Compound; Symmetry; Theory; Result
Au4AgSr2Sb3; P-4m2; r²SCAN+rVV10; "permittivity at 633 nm (ε1) 6.1; permittivity at 633 nm (ε2) 17"
NaCa3MgFeSi4O14; P1; r²SCAN+U; magnetisation 0.19 T
Pt3MgSr2Sb4; P-4m2; r²SCAN; mean interband ε2 from 800 to 2500 nm 26
Cu2Ca3O4Cl2; I4/mmm; r²SCAN; distance to the next valence band of its spin 0.00 eV
Sc2Ru2Si2C; C2/m; r²SCAN; energy of formation -0.76 eV/atom
Zr4RhCu; Cmmm; r²SCAN; states at the Fermi level 0.49 per eV per atom
Zn6AuPt; R-3m; r²SCAN; resistivity times mean free path along worst axis 10.2 ×10⁻¹⁶ Ω m²
Y5Si2Sb; I4/mcm; r²SCAN; "elastic constant (C11) 118 GPa; elastic constant (C12) 16.0 GPa; elastic constant (C13) 51.2 GPa; elastic constant (C33) 95.0 GPa; elastic constant (C44) 47.8 GPa; elastic constant (C66) 24.9 GPa"
Tl2VBr4F2; I4/mmm; HSE; calculated band gap 1.97 eV
AgMgSc2; Fm-3m; r²SCAN; "mean Bader charge (Sc) 1.32 e; mean Bader charge (Mg) 0.22 e; mean Bader charge (Ag) -2.87 e"
Bi4Mg2CaSr; I4mm; r²SCAN+rVV10; "width of hyperbolic range 1.25 eV; mean interband ε2 from 800 to 2500 nm 4.2"
InPt4PdGe; P4/mmm; r²SCAN; "colour CIELAB (L*) 81; colour CIELAB (a*) 0.00; colour CIELAB (b*) -3; colour CIELAB (C*) 3"